First-principles data

Q: What does GGA-PBE give for tetragonal ordered Ga<sub>0.5</sub>Al<sub>0.5</sub>P [P-4m2]?
A: The lattice parameter along the a axis is 3.896 Å and the lattice parameter c is 5.504 Å.